DFT results

We ran PET-MAD-S 1.6 (machine-learned potential) on rhombohedral Ta3WO6 [#146] and found that its bulk modulus is 234 GPa.
We ran PET-MAD-S 1.6 (machine-learned potential) on trigonal Be4CdZn3Se8 [#156] and found that its volume is 21 Å³ per atom.
We ran r²SCAN on tetragonal ScGeO [#129] and found that its density is 5.180 g/cm³, its mean distance to the nearest neighbour is 2.401 Å, its lattice constant a is 2.979 Å, its lattice constant c is 9.653 Å and its mean distance from the Ge site to its first shell of neighbours is 2.887 Å.
We ran rSCAN on tetragonal BaNbRhAs2 [#119] (remark: doubtful: it includes the strain energy of another functional's geometry) and found that its energy of formation is -0.9 eV per atom.
When monoclinic MgLa2TiO6 [#12] is calculated with HSE06+BSE (remark: doubtful), the binding energy of the lowest direct exciton is 0.766 eV, the energy of the lowest bright exciton is 4.517 eV and the refractive index at 589 nm with excitons is 2.273.
We ran r²SCAN on CrB-type YGe (-3.6% [100] uniaxial strain) (remark: doubtful) and found that its energy relative to the unstrained cell is 11.42 meV/atom.
When monoclinic TaNbAsN [#7] is calculated with PET-OMAD-S (machine-learned potential), the energy of formation is -0.6 eV per atom.
We ran sX-LDA on tetragonal Cs2Sr2BiAs [#99] and found that its theoretical smallest direct gap is 1.031 eV.
When rhombohedral AlSiS [#166] ((0001) biaxial strain, ε = +0.75%) is calculated with r2SCAN+D3(BJ), the lattice constant a is 3.716 Å, the lattice constant c is 32.29 Å, the density is 2.248 g/cm³, the mean distance to the nearest neighbour is 2.330 Å, the shortest distance from Al to its first shell of neighbours is 2.343 Å and the longest distance from Al to its first shell of neighbours is 2.419 Å.
We ran CAM-B3LYP on cubic MgNbOsGa [#216] and found that its theoretical smallest direct gap is 3.752 eV.
When tetragonal ScPtPd2 [#123] is calculated with HISS, the elastic Debye temperature is 327.4 K.
When orthorhombic MgSnPSb [#24] is calculated with PET-OMAD-S (machine-learned potential), the volume is 29 Å³ per atom.
When tetragonal Al3BN2P2 [#115] is calculated with GGA-PBEsol, the energy of formation is -0.8 eV per atom.
We ran GLLB-SC on β-TeO3 (+1.5% [0001] uniaxial strain) and found that its theoretical smallest direct gap is 2.978 eV.
When tetragonal Mg2SnGeP4 [#82] is calculated with r²SCAN (remark: doubtful), the mean electron mass is 0.45 electron masses.
When Lu2Mg [P63/mmc] is calculated with SG4, the energy of formation is 0.0 eV per atom.